{"formula": "Mo4AlCrN6", "sg": "R3", "xc": "PET-OMat-S (machine-learned potential)", "remark": "doubtful: the cell and its end members may not have kept one structure", "mixing enthalpy with respect to R32 Mo₂CrN₃ and R32 Mo₂AlN₃ [meV per atom]": -0.712}